underdense amorphous InGaZnO4 of density 5.24 g/cm³, O atom (bonded to 2 In and 2 Zn at 2.00 to 2.26 Å), pristine structure from quench run 2
functional: r²SCAN
remark: such values missed their lab check; a learned potential made the glass
¹⁷O quadrupolar coupling constant C_Q: -3.46 MHz
ηQ: 0.89

O vacancy in the vicinity of the a-In3GaZn2O8/a-HfO2 interface, 2.0 Å into the amorphous HfO2 from interface 1, total charge +1, reaction: H in the O vacancy → the vacancy + H on a nearby anion
functional: HSE06 + transition-state theory with a kT/h prefactor
remark: one path at one site in one model; the products have a lower arrangement; not checked against measurements
log10 of the reverse-reaction rate per second with zero-point vibrational energy correction, 125 °C: 9.3
log10 of the reverse-reaction rate per second with zero-point vibrational energy correction, 400 °C: 11.0

m-HfO2, Cu_{Hf}, total spin moment of 1 μB in the 0 charge state and 2 μB in the -1 charge state, with a metastable structure in the 0 charge state
functional: HSE
remark: the same atoms are lower as another defect; may be a broken-symmetry spin state; the spin is unsure; the host also self-traps holes; from an extrapolated curve; such barriers missed their lab check, and real ones can be far lower
ΔEb for hole capture, q = -1 (classical, from potential energy curves along the configuration coordinate): 0.03 eV
Marcus barrier for hole capture in charge state -1: 0.04 eV

Sn(NMe2)4 adsorbed on α-cristobalite SiO2(101) with 2.4 OSiMe3 and 2.4 OH per nm², non-dissociative adsorption, θ = 0.61 nm⁻²
functional: r2SCAN+rVV10
remark: one of several forms of this termination; at best metastable, as a reacted form is lower in r2SCAN+rVV10
smallest H-acceptor separation among surface-donated O-H···N hydrogen bonds: 1.73 Å
maximum adsorption-induced Sn–N bond length change: 0.044 Å
maximum adsorption-induced C–N bond length change: 0.017 Å

reaction Hf(CH3)2(Cp)* → Hf(CH3)(Cp)* + CH3* on Si-terminated HfSi(210) (axes b < c < a)
functional: r2SCAN+rVV10//rev-vdW-DF2
remark: this method puts whole depositions too far uphill
reaction energy with each species adsorbed separately: 0.39 eV

surface reaction Al(CH3CH(CH3)O)Cl2(ads) → AlCl2(ads) + CH3CH(CH3)O(ads) on Al-terminated γ-TiAl(110)
functional: RPBE//rev-vdW-DF2
remark: this method puts whole depositions too far uphill
reaction energy with each species adsorbed separately: 0.38 eV

indium gallium oxide (amorphous, 1 In per 1 Ga), In atom (bonded to 5 O; 3.50 Å from the defect) at an O vacancy holding two H (charge +2; as one H on metal and a hydroxyl; the missing O was bonded to 1 In and 2 Ga; nearest metals Ga at 1.8 Å, Ga at 1.9 Å, In at 2.4 Å, Ga at 3.4 Å and In at 3.8 Å)
functional: r²SCAN
remark: such values missed their lab check, which had only other elements; a learned potential made the glass
C_Q (e²qQ/h) of ¹¹⁵In: -151 MHz
ηQ: 0.77

OH-terminated α-Al2O3(0001) with a bridging-OH coverage of 15.3 per nm², reaction O-H* + O-SiHCl2* → (O)2SiHCl* + HCl (later ligand exchange; following O-H* + SiHCl3 → O-SiHCl2* + HCl; the grafted Si is bonded to one O of the surface), 1.37 nm² supercell
functional: transition-state theory on r2SCAN+rVV10
remark: this method missed its lab check on barriers; the products lie above the transition state
common logarithm of the reaction rate constant over the barrier (s⁻¹) at T = 100 °C: 6.4
common logarithm of the reaction rate constant over the barrier (s⁻¹) at T = 200 °C: 7.6
common logarithm of the reaction rate constant over the barrier (s⁻¹) at T = 300 °C: 8.4
common logarithm of the reaction rate constant over the barrier (s⁻¹) at T = 400 °C: 9.0